TASK gives the (0 0 1) surface plane of Sc<sub>2</sub>As (space group P4/nmm, No. 129) (7.4 Å film) a work function of 1.44 eV.

DFT (PBEsol) predicts that the (11-20) surface plane of ordered InAs<sub>0.2</sub>Sb<sub>0.8</sub> (space group R-3m, No. 166) (6.3 Å film) has a work function of 4.10 eV.

N12 predicts that the (1 0 1) surface plane of RuV<sub>8</sub> (space group I4/mmm, No. 139) (11.2 Å film) has a work function of 3.48 eV.

HISS predicts that the (11-20) surface of Ba2Pt6SiAs (space group R-3m) (6.7 Å film) has a work function of 4.34 eV.

r2SCAN meta-GGA gives the (1 0 0) surface plane of CaBaGe (space group Pnma, No. 62) (12.7 Å film) (remark: doubtful) a work function of 3.60 eV.

HSE12s predicts that a sheet of VSn2Se6 (space group R-3) (1 layer) (remark: not the ground state; doubtful) has a work function of 5.93 eV.

DFT (PBEsol) gives the (11-20) surface plane of Sn<sub>3</sub>ZnAu<sub>3</sub> (space group R-3, No. 148) (7.9 Å film) a work function of 4.41 eV.

r2SCAN meta-GGA predicts that the (1 0 0) surface plane of Sn<sub>2</sub>Zn<sub>2</sub>Sr<sub>3</sub> (space group Immm, No. 71) (11.4 Å film) has a work function of 3.25 eV.

DFT-LDA gives the (0 0 1) surface plane of RhIr<sub>2</sub> (space group Immm, No. 71) (8.1 Å film) a work function of 4.85 eV.

HSE06 hybrid DFT gives the (1 0 1) surface plane of Rh<sub>4</sub>MnHf<sub>5</sub> (space group P4/mmm, No. 123) (9.4 Å film) a work function of 3.69 eV.

rev-vdW-DF2 predicts that the (11-20) surface plane of IrCuS<sub>2</sub> (space group R-3m, No. 166) (3.6 Å film) has a work function of 4.95 eV.

HSE06 hybrid DFT gives the (0001) surface plane of AlZn<sub>2</sub>Ca<sub>4</sub> (space group R-3m, No. 166) (8.4 Å film) a work function of 2.56 eV.

r2SCAN+rVV10 gives a sheet of MnAsSe4 a work function of 5.57 eV.

r2SCAN meta-GGA gives the (0 1 0) surface plane of RuTi<sub>3</sub> (space group Cmcm, No. 63) (13.3 Å film) a work function of 4.17 eV.

DFT (PBEsol) predicts that the (0 0 1) surface plane of Co<sub>2</sub>Ir<sub>3</sub>Ru<sub>2</sub> (space group C2/m, No. 12) (15.6 Å film) has a work function of 5.44 eV.

HSEsol gives the (0 0 1) surface plane of SnIn<sub>4</sub>Mg<sub>4</sub> (space group I4/mmm, No. 139) (6.6 Å film) (remark: doubtful) a work function of 4.05 eV.

optB86b-vdW gives the (100) surface of Zr3CoBi (space group P21/m) (13.5 Å film) a work function of 3.84 eV.

HSE06 hybrid DFT predicts that the (10-10) surface plane of GaNiTa (space group P-62m, No. 189) (21.7 Å film) has a work function of 4.33 eV.

HSE06 hybrid DFT gives a (100) film of GaIr<sub>2</sub>CaSi (about 8 Å thick (on the ordered crystal's own axes), with La for the outermost Ca) a work function of 3.93 eV.

HSE06 hybrid DFT gives the (1 1 0) surface plane of ZnPd<sub>2</sub>V (space group P4/mmm, No. 123) (5.8 Å film) a work function of 4.50 eV.

DFT (PBEsol) predicts that the (1 0 0) surface plane of Ni<sub>6</sub>PdPt<sub>2</sub> (space group P4<sub>2</sub>/mnm, No. 136) (3.8 Å film) has a work function of 4.84 eV.

rev-vdW-DF2 predicts that the (1 1 0) surface plane of Ca<sub>2</sub>Sr<sub>5</sub> (space group C2/m, No. 12) (10.6 Å film) has a work function of 2.48 eV.

WC gives the (0001) surface plane of Co<sub>3</sub>Hf<sub>2</sub>Sc<sub>2</sub> (space group R-3m, No. 166) (14.0 Å film) a work function of 2.58 eV.

HSE06 hybrid DFT gives the (11-20) surface plane of GaCuAu<sub>2</sub>Sc<sub>4</sub> (space group R-3m, No. 166) (9.4 Å film) a work function of 3.71 eV.

PBEsol+D3(BJ) gives the (0 0 1) surface plane of rock-salt gallium monophosphide (12.7 Å film) a work function of 4.82 eV. As measured, GaP (F-43m) has a work function of 4.8 eV.

r2SCAN meta-GGA predicts that a (11-20) film of Ni<sub>2</sub>PdPt (about 8 Å thick, with Zn for the outermost Pd) has a work function of 4.49 eV.

r2SCAN meta-GGA predicts that the (11-20) surface plane of V<sub>2</sub>CS (space group R-3m, No. 166) (7.6 Å film) has a work function of 4.29 eV.

DFT (PBEsol) predicts that the (100) surface of LaRu2SiAs (space group I4mm) (12.6 Å film) has a work function of 4.10 eV.

rVV10 predicts that a sheet of AgNbTaS<sub>4</sub> (space group P3m1, No. 156) (2 layers) (remark: doubtful) has a work function of 5.92 eV.

HISS gives the (1 1 0) surface plane of IrFe<sub>2</sub> (space group C2/m, No. 12) (5.3 Å film) a work function of 4.28 eV.

DFT (PBEsol) gives the (010) surface of HfTiSi (space group Pnma) (7.3 Å film) a work function of 3.77 eV.

r2SCAN meta-GGA predicts that the (1 1 0) surface plane of W<sub>2</sub>Sc<sub>2</sub>C<sub>3</sub> (space group C2/m, No. 12) (9.1 Å film) has a work function of 2.80 eV.